Computed values

Ga (space group Cmcm) | RPBE (remark: not checked against measurements; the phonons aren't converged; the lattice has imaginary phonons at 295 K in one or more functionals) | ρλ along the a axis at constant λ 7.81 ×10⁻¹⁶ Ω m² | (ρ₀λ)_b, constant mean free path 7.69 ×10⁻¹⁶ Ω m² | ρλ along the c axis at constant λ 6.06 ×10⁻¹⁶ Ω m² | ρλ averaged over directions at constant λ 7.09 ×10⁻¹⁶ Ω m²
Ca/Zr co-doped rocksalt GaN with 12.5% Ca and 12.5% Zr on the cation sites, fully relaxed, single Ga36Ca6Zr6N48 SQS | r2SCAN+rVV10 (remark: not checked against measurements) | unit-cell edge length a 4.457 angstrom
Si0.5Ge0.5(100)-(2×1), with one H on each dimer atom, etch step (*Si)2(*SiH)GeH + H(g) → (*Si)2GeH2 + *SiH• (H• breaking the Ge-Si dimer bond, from the Ge side), at a site where one Ge atom starts bonded to H at 1.54, Si at 2.40, Si at 2.41, Si at 2.44 Å, 1.22 nm² cell | r2SCAN+rVV10 (remark: not checked against measurements; one random arrangement of the alloy) | energy of reaction, separated reactants to product -1.15 eV
baddeleyite (ZrO2), complex of an oxygen vacancy and an oxygen vacancy, charge +1, spin 1/2, on the O site with 4 Zr at a mean 2.21 Å and the O site with 3 Zr at a mean 2.09 Å, about C1 symmetry, nucleus: Zr with 6 O at 2.05 to 2.18 Å, 4.14 Å from the atom with the most spin | r2SCAN on HSE06 geometries (remark: hardly checked against measurements for such a metal; much of the isotropic part may be the PAW potential's error; the isotropic part is numerically unsure by about 3 MHz; the orbital term is left out, and may be large; the isotropic part lacks core polarization; in a test radical the isotropic part was over 25% off the all-electron value) | a_iso(⁹¹Zr) -49.9 MHz
low-density a-InGaZnO4 (ρ = 4.75 g/cm³), In atom (neighbours O at 2.10, 2.11, 2.12, 2.14 and 2.15 Å; nearest metal In at 3.09 Å), quenched structure 7, no defects | r2SCAN ΔSCF (remark: not checked against measurements; a learned potential made the glass) | E_B(In 3d) − ⟨E_B(In 3d, defect-free film)⟩ -0.31 eV
gas-phase reaction HF + SiH3OSiOSiH3 → SiHF(OSiH3)2, second reactant: a molecular model of a twofold Si, which is a silylene; surface modeled: silica | r2SCAN-D4//ωB97X-D3(BJ) (remark: not checked against measurements) | heat of reaction ΔH at 298 K -318.2 kJ/mol
monoclinic As2Se3, aluminum at an interstitial site, dopant-favourable growth limit, μ_Al − μ_Al(elemental) = -2.13 eV | r2SCAN+rVV10 with HSE06 band edges (remark: a lower state may be missing; not converged with the cell's size; not checked against measurements) | defect formation energy ΔH_D,q (q = +2, E_F = E_V) 0.79 eV
rocksalt TiN (space group Fm-3m), interstitial boron (B_i) diffusion, path: the lowest for long-range travel | GGA-PBEsol (remark: a rival form or path lies close; not checked against measurements) | ΔV_m (> 0 if the migration barrier rises under compression) 1.9 Å³ | biaxial strain sensitivity of the activation energy for migration, (001) plane, tension positive, signed minimum over orientations -161 meV/% | strain derivative of the migration barrier for biaxial strain in the (001) plane (tensile positive), maximum over orientations -6 meV/% | smallest signed change in migration barrier per unit tensile strain over all orientations, uniaxial stress along [100] -67 meV/% | upper limit over orientations of the slope of hopping barrier versus tensile strain, uniaxial loading along [100] 62 meV/%
amorphous Si46N32C26H28 (SiCN:H, [H] = 21 at.%), reaction Si-N + NH3 → Si-NH2 + H-N of one molecule with one Si-N bond, for one typical Si–N bond of length 1.86 Å, Si bound to 2 N and 2 C, departing N bound to 3 Si, Si–N–Si angles of 117° and 128° to this bond | r2SCAN+rVV10 (remark: barely checked against measurements; the glass is a bond-switching model; other bonds change too; this glass's gap and easiest reactions may be those of defects; probably about 0.2 eV too low, to judge by coupled cluster on molecules; a higher saddle may lie on the way) | barrier to reaction from the molecule's energetically most favourable state beside the bond 3.14 eV
CO adsorbed on the α-cristobalite SiO2 (101) surface with 2.4 OSiMe3 nm⁻² and 2.4 OH nm⁻², 0.61 intact molecules per nm² | RPA@PBEsol//r2SCAN+rVV10 (remark: not checked against measurements; one of several forms of this termination) | adsorption energy, negative when adsorption is favourable -0.16 eV
stack of two oppositely oriented HfS2 monolayers in the AbC CbA arrangement, with -2% biaxial strain applied, stacking notation starts at the bottom, capitals mark anions | DFT-LDA (remark: not checked against measurements) | relative stacking energy (AbC AcB set to zero) 48.84 meV per unit cell | vertical distance between the nearest atomic planes of adjacent layers 3.343 angstrom
H atom in an interstitial position near the boundary between monoclinic HfO2(001) and amorphous SiO2, monoclinic HfO2 region, 4.7 Å from interface 1, coordination changing from 1 O at q = +1 to 3 Hf at q = -1 | TASK (remark: one site in one model; the H stays a proton, with its electrons on the stack's own atoms; the same calculation in HSE06 missed its lab check) | disproportionation energy U_eff for 2 D^q → D^(q+1) + D^(q−1), q = 0 -3.06 eV